amorphous W68Fe16Mo16 was studied in r2SCAN meta-GGA (remark: a learned potential made the glass; some cells are partly ordered), where its harmonic heat capacity at 500 K equals 0.164 J/g·K and its harmonic heat capacity at 600 K equals 0.165 J/g·K.
Within r2SCAN+rVV10, Sn0.39In0.22Zn0.22Al0.17O1.58 glass (remark: a learned potential made the glass) is found to have a harmonic heat capacity at 500 K of 0.495 J/g·K and a harmonic heat capacity at 600 K of 0.512 J/g·K.
Within r2SCAN+rVV10, silicon aluminum zirconium strontium oxynitride glass (Al/(Si+Al+Zr+Sr) = 0.23, Zr/(Si+Al+Zr+Sr) = 0.23, Sr/(Si+Al+Zr+Sr) = 0.12, N/(N+O) = 0.44) (remark: a learned potential made the glass) is found to have a harmonic heat capacity at 500 K of 0.710 J/g·K and a harmonic heat capacity at 600 K of 0.748 J/g·K.
Ta0.2Te0.8O2.1 glass was studied in r2SCAN+rVV10 (remark: a learned potential made the glass), where its harmonic heat capacity at 500 K equals 0.405 J/g·K and its harmonic heat capacity at 600 K equals 0.417 J/g·K.
hafnium lutetium oxynitride glass (Lu/(Hf+Lu) = 0.2, N/(N+O) = 0.5) was studied in r2SCAN+rVV10 (remark: a learned potential made the glass), where its harmonic heat capacity at 500 K equals 0.281 J/g·K and its harmonic heat capacity at 600 K equals 0.290 J/g·K.
Ti0.47Si0.31Nb0.22O2.11 glass was studied in r2SCAN+rVV10 (remark: a learned potential made the glass), where its harmonic heat capacity at 100 K equals 0.236 J/g·K, its harmonic heat capacity at 150 K equals 0.369 J/g·K, its harmonic heat capacity at 200 K equals 0.475 J/g·K, its harmonic heat capacity at 250 K equals 0.559 J/g·K, its harmonic heat capacity at 300 K equals 0.624 J/g·K and its harmonic heat capacity at 400 K equals 0.714 J/g·K.
Within r2SCAN+rVV10, amorphous Si66Zr22Ba12 oxynitride with 66% N (remark: a learned potential made the glass) is found to have a harmonic heat capacity at 100 K of 0.177 J/g·K, a harmonic heat capacity at 150 K of 0.278 J/g·K, a harmonic heat capacity at 200 K of 0.367 J/g·K, a harmonic heat capacity at 250 K of 0.441 J/g·K, a harmonic heat capacity at 300 K of 0.501 J/g·K and a harmonic heat capacity at 400 K of 0.590 J/g·K.
Hf0.58La0.21Ti0.21O1.9 glass was studied in r2SCAN+rVV10 (remark: a learned potential made the glass), where its harmonic heat capacity at 100 K equals 0.137 J/g·K, its harmonic heat capacity at 150 K equals 0.203 J/g·K, its harmonic heat capacity at 200 K equals 0.254 J/g·K, its harmonic heat capacity at 250 K equals 0.292 J/g·K, its harmonic heat capacity at 300 K equals 0.320 J/g·K and its harmonic heat capacity at 400 K equals 0.354 J/g·K.
Within r2SCAN+rVV10, Si-C glass (21 at.% C, balance Si, density 2.414 g/cm³) (remark: a learned potential made the glass) is found to have a harmonic heat capacity at 500 K of 0.889 J/g·K and a harmonic heat capacity at 600 K of 0.922 J/g·K.
Within r2SCAN+rVV10, hafnium silicon aluminum oxynitride glass (Si/(Hf+Si+Al) = 0.21, Al/(Hf+Si+Al) = 0.13, N/(N+O) = 0.1) (remark: a learned potential made the glass) is found to have a harmonic heat capacity at 100 K of 0.127 J/g·K, a harmonic heat capacity at 150 K of 0.193 J/g·K, a harmonic heat capacity at 200 K of 0.246 J/g·K, a harmonic heat capacity at 250 K of 0.288 J/g·K, a harmonic heat capacity at 300 K of 0.320 J/g·K and a harmonic heat capacity at 400 K of 0.364 J/g·K.
Within r2SCAN+rVV10, Se0.73As0.27 glass (remark: a learned potential made the glass) is found to have a harmonic heat capacity at 500 K of 0.315 J/g·K and a harmonic heat capacity at 600 K of 0.316 J/g·K.
Hf0.57Ta0.29Zr0.14O2.15 glass was studied in r2SCAN+rVV10 (remark: a learned potential made the glass), where its harmonic heat capacity at 100 K equals 0.124 J/g·K, its harmonic heat capacity at 150 K equals 0.184 J/g·K, its harmonic heat capacity at 200 K equals 0.230 J/g·K, its harmonic heat capacity at 250 K equals 0.266 J/g·K, its harmonic heat capacity at 300 K equals 0.292 J/g·K and its harmonic heat capacity at 400 K equals 0.326 J/g·K.